Calculated properties

Formula & Symmetry & Functional & no(589 nm) & Refractive index along the c axis at 589 nm \\
\hline
rhombohedral InTlBrCl & R3m & r2SCAN+rVV10 shifted to the HSE06 gap & 2.44 & 2.63 \\